{"formula": "RbNaLiAsCl6", "sg": "R3", "xc": "TPSSh", "calculated band gap [eV]": 4.47}